compound; method; remark; result
Bi2Sn2O7(110) [Fd-3m]/LaAlO3(110) [Pm-3m]; r2SCAN+rVV10; -; "work of separation 1.25 J/m²; shortest distance across 1.87 Å; interface dipole -0.889 eV"
NiBr2(0001) [R-3m]/ZnO2H2(010) [P2_12_12_1]; r2SCAN+rVV10; -; "work of separation 0.264 J/m²; shortest distance across 2.83 Å; interface dipole -0.419 eV"
CoSi(110) [P2_13]/MoO2(100) [P2_1/c], lattice match 2; r2SCAN+rVV10; -; "work of separation 1.47 J/m²; shortest distance across 1.68 Å; contact potential 0.785 eV"
Cu(111) bonded to Li2O(110) (antifluorite type); r2SCAN+rVV10; this method failed a lab check: a work of adhesion's change between two substrates; "work of separation 1.11 J/m²; work of adhesion (at most twice the metal's surface energy) 1.11 J/m²; contact angle 114 degrees"
SrSn(010) [Cmcm]/MoSe2(0001) [P6_3/mmc]; r2SCAN+rVV10; this method failed a lab check: work of separation; work of separation 0.728 J/m²
CsHgF3(110) [Pm-3m] on top of SnO2(100) [P4_2/mnm]; r2SCAN+rVV10 with HSE06 band edges; -; "valence offset (film less substrate) 0.786 eV; conduction offset (film less substrate) 0.264 eV"
GeSe(001) [Pnma] covered by HfSiS(001) [P4/nmm]; r2SCAN+rVV10 with HSE06 band edges; this method failed a lab check: a barrier's change between two metals on one substrate; "electron barrier 0.665 eV; hole barrier 0.667 eV"
InAs(110) [F-43m]/ScNbO4(110) [P2/c]; r2SCAN+rVV10; -; "work of separation 0.469 J/m²; shortest distance across 2.10 Å; interface dipole 0.520 eV"
ScPt3(100) [Pm-3m]/CaGeN2(001) [I-42d]; r2SCAN+rVV10; this method failed a lab check: work of separation; work of separation 3.11 J/m²
Al(110) [Fm-3m]/GdGaO3(001) [Pnma]; r2SCAN+rVV10; -; "shortest distance across 1.76 Å; interface dipole -0.0457 eV"
Pbcn Mo2C(101) on P63/mmc MoTe2(0001); r2SCAN+rVV10; this method failed a lab check: work of separation; work of separation 1.52 J/m²
Ag(111) [Fm-3m]/CaMg2As2(0001) [P-3m1]; r2SCAN+rVV10; this method failed a lab check: work of separation; work of separation 1.10 J/m²
KLaS2(10-14) [R-3m] on top of BaSnO3(110) [Pm-3m]; r2SCAN+rVV10 with HSE06 band edges; -; "valence offset (film less substrate) 1.84 eV; conduction offset (film less substrate) 2.70 eV"
Ag(100) [Fm-3m]/Ba2PdF6(100) [Cmce]; r2SCAN+rVV10; this method failed a lab check: work of separation; work of separation 0.533 J/m²
Y2C(0001) [R-3m]/Cu3Al(001) [Pmmn]; r2SCAN+rVV10; -; "work of separation 2.79 J/m²; shortest distance across 2.67 Å; contact potential -0.923 eV"
CaS(100) [Fm-3m]/BaTe2(101) [I4/mcm]; r2SCAN+rVV10; -; "work of separation 0.430 J/m²; shortest distance across 3.09 Å; interface dipole -0.0509 eV"